Calculated properties

Q: What does r2SCAN+rVV10 give for one Cr atom on free-standing monolayer 1H-MoS2 with one S vacancy in the upper face, at 6% biaxial tension (where it lands from below)?
A: The Bader charge of Cr is 1.02 e, the Hirshfeld moment of Cr is 3.84 μB, the net spin moment is 2 μB, the shortest Cr-S distance is 2.26 Å and the shortest Cr-Mo distance is 3.02 Å.

Task: estimate the PBEsol ΔSCF on r2SCAN+rVV10 geometries result for an O atom (in C3H8O3V; bonded to H and V; donating an H bond to O) of the adsorbed product of the step O-VO(OiPr)2* + H2O → O-VO(OH)(OiPr)* + iPrOH (earlier: VO(OiPr)3 binds at O-H and loses OiPr as iPrOH) on α-cristobalite SiO2(101) surface with 4.9 single silanol groups per nm² (0.61 nm⁻² coverage) (remark: its lab check passed, but had no case like this; the product may have lower forms).
Answer: core-level O 1s binding energy (from the vacuum level of the adsorbate-free surface, calibrated to one measured line) 537.48 eV and core-level O 1s binding-energy shift (relative to the substrate's own line) -0.46 eV

Task: estimate the rev-vdW-DF2 result for HCl adsorbed on Si-terminated PtSi(011) (axes b < a < c) precovered with 7.6 Pt per nm² (1.58 nm² cell) (remark: this method missed its lab check on clean surfaces; an adsorbed state may be short-lived; the layer has a lower arrangement that the search missed).
Answer: adsorption energy (negative if bound) -0.36 eV

Task: estimate the LAK on r2SCAN+rVV10 geometries result for γ-InSe in space group R3m with P on 2% of its Se sites, N(P) = 3.4×10²⁰ cm⁻³ (layered bulk, q = 0 dopants in a periodic supercell, site adjacent to 3 In on the −z side of its layer, cell fixed at the host r2SCAN+rVV10 lattice, dopant site 3m, spin-orbit coupling not included) (remark: not checked against measurements; another form is close in energy, and other methods may prefer it).
Answer: number of free holes per dopant 1

Q: What does r2SCAN ΔSCF give for an N atom (bonded to 6 Ti at 1.97 to 2.46 Å; 2.1 Å from the defect's centre; 4.0 Å into the electrode from the electrode's other outer plane) at interstitial O (3.2 Å into the electrode from the electrode's outer plane) in a stack of TiN(001)/a-HfO2/TiN(001) stack (remark: atoms' shifts narrowly missed their lab check; one small model of the interface; the stack has a lower, rebuilt form)?
A: The core-level N 1s binding-energy shift (relative to the same atom without the defect) is -0.78 eV.

Task: estimate the optB88-vdW//rev-vdW-DF2 result for the HI* → H* + I* step on Si-terminated TaSi2(10-12) carrying a preadsorbed iodine density of 6.5 per nm² (in-plane cell area 1.53 nm²) (remark: the same calculation in rev-vdW-DF2 missed its lab check on clean surfaces' barriers; the barrier may be too high, as the path starts above the reactants' lowest state; the layer rearranges into a higher form than its reference, and a lower one may exist; the search may have missed a lower arrangement of the layer).
Answer: energy of the transition state relative to the gas-phase reactant 0.81 eV and energy of the transition state less that on the clean surface, both relative to the gas 1.14 eV

Task: estimate the RPBE on r2SCAN geometries result for solute Au atoms in trigonal W2C [P-31m] (chemical-potential range limited by precipitation of the pure elements or by vacancies forming spontaneously, without other compounds as competing phases) (remark: not checked against measurements).
Answer: equilibrium activation energy of diffusion as an interstitial, from its most stable site (W-rich) 4.80 eV and equilibrium activation energy of diffusion as an interstitial, from its most stable site (C-rich) 4.85 eV

Q: What does r2SCAN+rVV10 give for the reaction O-H* + Ta(NMe2)5 → O-Ta(NMe2)4* + HNMe2 (first ligand exchange) on hydroxylated ZrO2(-111) of the monoclinic phase, with 4.5 bridging OH groups per nm² (in-plane supercell area of 1.33 nm²) (remark: not checked against measurements; includes a rearrangement of the surface)?
A: The adsorption energy before reaction (negative if bound) is -1.51 eV.

Task: estimate the r2SCAN molecular dynamics result for the Ga recoil in hexagonal GaN [P63mc] (wurtzite lattice, 4 N nearest neighbours, simulation cell of 192 atoms at 0 K, initial velocity at roughly 3° to [10-10] and 59° to the direction towards a bonded neighbour, along a line passing 0.6 Å from the N atom 3.7 Å in front).
Answer: farthest excursion of the struck atom (after a recoil of 11.9 eV) 1.87 Å, farthest excursion of the struck atom (after a recoil of 14.3 eV) 2.03 Å, farthest excursion of the struck atom (after a recoil of 17.2 eV) 2.20 Å, farthest excursion of the struck atom (after a recoil of 20.6 eV) 2.41 Å, farthest excursion of the struck atom (after a recoil of 24.8 eV) 2.70 Å and farthest excursion of the struck atom (after a recoil of 29.7 eV) 3.06 Å

Q: What does DFT (PBEsol) give for Ru replacing W at the (211) twin in C11b-structured WSi2 (1 solute atom per 0.85 nm²) (remark: not checked against measurements)?
A: The segregation energy from a substitutional site in bulk WSi2 (negative if bound) (most stable site) is -0.72 eV.

Task: estimate the optB88-vdW//rev-vdW-DF2 result for H2/Si-terminated NiSi2(111) with an Cl precoverage of 9.5 nm⁻² (in-plane cell area 1.15 nm²) (remark: the same calculation in rev-vdW-DF2 missed its lab check on clean surfaces; the surface itself rearranges).
Answer: adsorption energy (negative if bound) -0.07 eV and change in adsorption energy from the clean surface (positive if weaker) -0.01 eV

Q: What does r2SCAN ΔSCF on r2SCAN+rVV10 geometries give for an O atom (bonded to Ru) of intact adsorbed RuO4 on clean hexagonal La2O3(0001) (0.83 nm⁻² coverage) (remark: its lab check passed, but had no case like this; the substrate's O line converged slowly; a little less sure, as it converged slowly)?
A: The core-level O 1s binding-energy shift (relative to the substrate's own line) is 1.61 eV and the final-state (screening) part of the O 1s shift (relative to the substrate's own line) is -1.79 eV.

Q: What does DFT (r2SCAN) give for an O atom (bonded to 2 In and 1 Ga at 1.90 to 2.12 Å) in indium gallium oxide (amorphous, 1 In per 1 Ga) (quenched, defect-free, sample ID 6) (remark: such values missed their lab check; a learned potential made the glass)?
A: The quadrupole coupling C_Q of ¹⁷O is 4.82 MHz and the field-gradient asymmetry η is 0.49.

Task: estimate the LDA on r2SCAN+rVV10 geometries result for a shorted capacitor of polar (Pca21) Hf0.5Zr0.5O2 (001) between Si-ended CoSi2(001) electrodes (8 cation planes thick, ordered alloy, fluorite-type CoSi2 strained to fit the film, abrupt single-domain model, polarization counted from cubic fluorite, with 1 O added for each outermost cation at its top interface, polarized toward the top interface) (remark: not checked against measurements; the electrode is strained by up to 5.1%; an electrode reconstructed).
Answer: shift of the top interface's electron barrier from the stoichiometric interface's -0.32 eV

Q: What does rev-vdW-DF2 give for (CH3)3CNH2 adsorbed on Ru(0001) precovered with 4.9 C2H5 per nm² (1.02 nm² cell) (remark: this method missed its lab check on clean surfaces; the layer rearranges into a higher form than its reference, and a lower one may exist; the layer has a lower arrangement that the search missed; the search may have missed a lower arrangement of the layer)?
A: The adsorption energy (negative if bound) is -0.51 eV and the change in adsorption energy from the clean surface (positive if weaker) is 0.93 eV.

Task: estimate the DD-PBE0 on HSE06 geometries result for a defect pair of F at the O position and Zn at the Al position in α-Al2O3 (charge -1, spin 1/2, about C1 symmetry, nucleus: Al with 5 O at 1.81 to 2.02 Å and 1 F at 2.10 Å, 2.84 Å from the atom with the most spin) (remark: this charge is never the stable one; the isotropic part lacks core polarization).
Answer: isotropic ²⁷Al hyperfine coupling a 53.1 MHz and axial ²⁷Al hyperfine coupling b (A∥ = a + 2b) 4.03 MHz